First-principles data

## MnO(OH) [Pnma]
r²SCAN+U results
Mn-projected ⟨ω_ph⟩: 275 cm^-1
O-projected ⟨ω_ph⟩: 452 cm^-1
H-projected ⟨ω_ph⟩: 1608 cm^-1

## Cu1 Sc1 Se4 Zr1 [Imma], at 300 K
r²SCAN results
phonon frequency below which 50% of the heat is carried: 35 cm^-1
phonon frequency below which 90% of the heat is carried: 98 cm^-1